Simulation summary

TASK run on O vacancy near the interface between monoclinic ZrO₂(001) and amorphous SiO₂, ZrO₂ on top, depth 5.9 Å into m-ZrO₂ measured from interface 1, 3 Zr neighbours (remark: one site in one model; the same calculation in HSE06 missed its lab check) finished: transition level above valence band of monoclinic ZrO2 (+2/+1) = 3.27 eV, transition level above valence band of monoclinic ZrO2 (+1/0) = 3.75 eV, transition level above valence band of monoclinic ZrO2 (0/-1) = 4.70 eV